DFT results

Within LAK on r²SCAN geometries, an O atom (bonded to 2 In and 2 Zn; 3.79 Å from the defect) at interstitial H (charge -1; as a hydroxyl; nearest metals Zn at 2.4 Å, Ga at 2.4 Å, Ga at 2.8 Å, Ga at 3.4 Å and Ga at 3.6 Å) in amorphous InGaZnO4 (cooled at 270 K/ps) (remark: such values missed their lab check; a learned potential made the glass; metals trap two of the electrons, and in HSE06 such forms are almost never as stable as charge +1; includes a lasting rearrangement of the glass) is found to have a ¹⁷O C_Q of -2.34 MHz.
An O atom (neighbours Ga at 1.90 Å (which has 5 O), In at 2.12 Å (5 O), In at 2.13 Å (6 O); 2.76 Å from the defect) at an O vacancy holding one H (charge +1; as H on metal; the missing O was bonded to 1 In and 2 Ga; nearest metals Ga at 1.8 Å, In at 2.2 Å, Ga at 2.3 Å, Ga at 3.4 Å and Ga at 3.7 Å) in amorphous In-Ga-O with In:Ga = 1:5 was studied in HSE06 on r²SCAN geometries (remark: such values missed their lab check; a learned potential made the glass), where its ¹⁷O C_Q equals 3.55 MHz and its EFG asymmetry parameter η equals 0.76.
Within LAK on r²SCAN geometries, an O atom (bonded to 2 In, 1 Ga and 1 Zn; 2.99 Å from the defect) at interstitial H (charge -1; as H on metal; nearest metals Zn at 1.7 Å, Zn at 1.7 Å, Ga at 2.8 Å, Zn at 3.0 Å and In at 3.1 Å) in amorphous In-Ga-Zn oxide (In:Ga:Zn = 5:1:6) (remark: such values missed their lab check; a learned potential made the glass; usually not the lowest form at this charge) is found to have a ¹⁷O C_Q of 3.00 MHz.
Within LAK on r²SCAN geometries, an O atom (bonded to 3 In and 1 Ga at 1.94 to 2.49 Å) in amorphous 2:1:2 indium-gallium-zinc oxide (non-defective cell, melt-quench realization 2) (remark: such values missed their lab check; a learned potential made the glass) is found to have a ¹⁷O C_Q of 2.62 MHz.
Within HSE06 on r²SCAN geometries, an O atom (bonded to 1 In, 1 Ga and 1 Zn at 1.82 to 2.08 Å) in amorphous 1:1:2 indium-gallium-zinc oxide (non-defective cell, melt-quench realization 1) (remark: such values missed their lab check; a learned potential made the glass) is found to have a ¹⁷O C_Q of 5.09 MHz.
Within LAK on r²SCAN geometries, an O atom (bonded to 3 In and 1 Zn; 2.96 Å from the defect) at an O vacancy holding one H (charge +1; as H on metal; the missing O was bonded to 2 In, 1 Ga and 1 Zn; nearest metals Ga at 2.0 Å, Zn at 2.2 Å, In at 2.4 Å, In at 2.6 Å and In at 2.8 Å) in amorphous 4:1:1 indium-gallium-zinc oxide (remark: such values missed their lab check; a learned potential made the glass) is found to have a ¹⁷O C_Q of -1.79 MHz.
Within LAK on r²SCAN geometries, an O atom (bonded to 2 In and 1 Ga; 2.66 Å from the defect) at an O vacancy holding one H (charge +1; as H on metal; the missing O was bonded to 3 In and 1 Ga; nearest metals Ga at 1.8 Å, In at 2.2 Å, In at 2.3 Å, In at 2.3 Å and In at 3.4 Å) in amorphous 5:1:3 indium-gallium-zinc oxide (remark: such values missed their lab check; a learned potential made the glass) is found to have a ¹⁷O C_Q of 3.46 MHz.
Within r²SCAN with semicore states, an O atom (bonded to 4 In at 2.06 to 2.37 Å) in amorphous-phase In₂O₃ (non-defective cell, melt-quench realization 3) (remark: such values missed their lab check; a learned potential made the glass; the sign means little, as η is near 1) is found to have a ¹⁷O C_Q of 3.14 MHz.
Within HSE06 on r²SCAN geometries, an O atom (bonded to 1 In, 1 Ga and 1 Zn; to 2 In and 1 Zn without the defect; 2.68 Å from the defect) at interstitial H (charge -1; as H on metal; nearest metals Zn at 1.9 Å, In at 1.9 Å, Ga at 2.6 Å, In at 2.8 Å and Zn at 2.8 Å) in amorphous 1:3:2 indium-gallium-zinc oxide (remark: such values missed their lab check; a learned potential made the glass; usually not the lowest form at this charge; includes a lasting rearrangement of the glass) is found to have a ¹⁷O C_Q of 5.58 MHz.
An O atom (bonded to 1 In and 2 Ga at 1.87 to 2.06 Å) in amorphous In-Ga-O with In:Ga = 1:2 (non-defective cell, melt-quench realization 1) was studied in LAK on r²SCAN geometries (remark: such values missed their lab check; a learned potential made the glass), where its ¹⁷O C_Q equals 4.24 MHz.
An O atom (bonded to 1 In and 2 Ga at 1.82 to 2.25 Å) in amorphous 2:2:1 indium-gallium-zinc oxide (non-defective cell, melt-quench realization 4) was studied in r2SCAN (remark: such values missed their lab check; a learned potential made the glass), where its ¹⁷O C_Q equals 6.08 MHz and its EFG asymmetry parameter η equals 0.42.
An O atom (bonded to 2 In, 1 Ga and 1 Zn; 2.98 Å from the defect) at interstitial H (charge +1; as a hydroxyl; nearest metals In at 2.6 Å, In at 2.7 Å, Ga at 2.9 Å, In at 3.0 Å and Ga at 3.1 Å) in amorphous In-Ga-Zn oxide (In:Ga:Zn = 3:1:2) was studied in r2SCAN (remark: such values missed their lab check; a learned potential made the glass), where its ¹⁷O C_Q equals -2.64 MHz and its EFG asymmetry parameter η equals 0.17.
An O atom (bonded to 5 In; to 4 In without the defect; 3.86 Å from the defect) at interstitial H (charge +1; as a hydroxyl; nearest metals Ga at 2.4 Å, In at 2.6 Å, In at 2.9 Å, In at 3.1 Å and In at 3.3 Å) in amorphous 10:1:1 indium-gallium-zinc oxide was studied in HSE06 on r²SCAN geometries (remark: such values missed their lab check; a learned potential made the glass; includes a lasting rearrangement of the glass; the sign means little, as η is near 1), where its ¹⁷O C_Q equals -1.47 MHz.
An O atom (bonded to 2 Ga and 2 Zn at 1.83 to 2.49 Å) in amorphous Ga-Zn-O with Ga:Zn = 2:1 (non-defective cell, melt-quench realization 2) was studied in r2SCAN (remark: such values missed their lab check; a learned potential made the glass), where its ¹⁷O C_Q equals -3.94 MHz and its EFG asymmetry parameter η equals 0.89.
Within r²SCAN with semicore states, an O atom (bonded to 2 In and 1 Zn at 1.91 to 2.10 Å) in amorphous In-Zn oxide (In:Zn = 5:1) (defect-free, quenched sample 1) (remark: such values missed their lab check; a learned potential made the glass) is found to have a ¹⁷O C_Q of 4.05 MHz.
An O atom (bonded to 2 Ga and 1 Zn; 3.09 Å from the defect) at an O vacancy (charge 0; the missing O was bonded to 1 Ga and 2 Zn; nearest metals Zn at 1.4 Å, Ga at 1.5 Å, Zn at 2.2 Å, Ga at 3.2 Å and Ga at 3.5 Å) in amorphous Ga-Zn oxide (Ga:Zn = 1:2) was studied in r2SCAN (remark: such values missed their lab check; a learned potential made the glass), where its ¹⁷O C_Q equals 4.00 MHz and its EFG asymmetry parameter η equals 0.70.
Within HSE06 on r²SCAN geometries, an O atom (neighbours Ga at 1.87 Å (which has 4 O), In at 2.11 Å (5 O), In at 2.22 Å (6 O), In at 2.58 Å (4 O); 2.07 Å from the defect) at an O vacancy (charge 0; the missing O was bonded to 3 In and 1 Ga; nearest metals In at 1.3 Å, Ga at 2.0 Å, In at 2.4 Å, In at 2.5 Å and Zn at 3.1 Å) in amorphous 1:2:1 indium-gallium-zinc oxide (remark: such values missed their lab check; a learned potential made the glass) is found to have a ¹⁷O C_Q of 4.70 MHz and an EFG asymmetry parameter η of 0.36.
Within LAK on r²SCAN geometries, an O atom (bonded to 4 Ga; 2.29 Å from the defect) at interstitial H (charge -1; as a hydroxyl; nearest metals Ga at 2.4 Å, Ga at 2.5 Å, Ga at 2.5 Å, Ga at 2.6 Å and Ga at 2.9 Å) in amorphous-phase Ga₂O₃ (remark: such values missed their lab check; a learned potential made the glass; metals trap two of the electrons, and in HSE06 such forms are almost never as stable as charge +1) is found to have a ¹⁷O C_Q of 4.37 MHz.
Within HSE06 on r²SCAN geometries, an O atom (bonded to 1 In and 3 Ga; 3.28 Å from the defect) at an O vacancy (charge +2; the missing O was bonded to 3 In and 1 Ga; nearest metals Ga at 2.0 Å, In at 2.3 Å, In at 2.5 Å, In at 2.7 Å and In at 3.3 Å) in amorphous In-Ga-O with In:Ga = 1:1 (remark: such values missed their lab check; a learned potential made the glass) is found to have a ¹⁷O C_Q of -2.83 MHz.
An O atom (bonded to 1 In and 3 Zn; 2.64 Å from the defect) at interstitial H (charge -1; as H on metal; nearest metals Zn at 1.7 Å, Zn at 1.7 Å, Zn at 2.6 Å, In at 3.0 Å and Zn at 3.1 Å) in amorphous In-Zn-O with In:Zn = 1:3 was studied in LAK on r²SCAN geometries (remark: such values missed their lab check; a learned potential made the glass; usually not the lowest form at this charge; includes a lasting rearrangement of the glass), where its ¹⁷O C_Q equals 3.15 MHz.
Within HSE06 on r²SCAN geometries, an O atom (bonded to 2 Ga and 2 Zn; 3.65 Å from the defect) at interstitial H (charge -1; as H on metal; nearest metals Zn at 1.6 Å, Ga at 2.4 Å, Zn at 2.8 Å, Zn at 2.9 Å and Zn at 3.0 Å) in amorphous In-Ga-Zn oxide (In:Ga:Zn = 1:3:6) (remark: such values missed their lab check; a learned potential made the glass; usually not the lowest form at this charge) is found to have a ¹⁷O C_Q of 4.37 MHz.
An O atom (bonded to 1 In and 3 Zn at 1.96 to 2.11 Å) in amorphous In-Zn-O with In:Zn = 1:2 (non-defective cell, melt-quench realization 1) was studied in r²SCAN with semicore states (remark: such values missed their lab check; a learned potential made the glass), where its ¹⁷O C_Q equals -1.76 MHz.
Within r2SCAN, an O atom (bonded to 3 In and 1 Zn; 2.75 Å from the defect) at an O vacancy holding one H (charge -1; as H on metal; the missing O was bonded to 2 In and 2 Zn; nearest metals Zn at 1.5 Å, In at 2.1 Å, In at 2.2 Å, Zn at 2.4 Å and In at 3.4 Å) in amorphous 2:1:1 indium-gallium-zinc oxide (remark: such values missed their lab check; a learned potential made the glass; it may ionize in a larger cell; metals trap two of the electrons, and in HSE06 such forms are almost never as stable as charge +1) is found to have a ¹⁷O C_Q of 1.36 MHz and an EFG asymmetry parameter η of 0.35.
An O atom (bonded to 3 In; 3.42 Å from the defect) at an O vacancy (charge 0; the missing O was bonded to 1 In and 2 Ga; nearest metals Ga at 1.6 Å, Ga at 1.9 Å, In at 2.0 Å, Ga at 3.2 Å and In at 3.2 Å) in amorphous In-Ga-O with In:Ga = 3:1 was studied in LAK on r²SCAN geometries (remark: such values missed their lab check; a learned potential made the glass), where its ¹⁷O C_Q equals 4.85 MHz.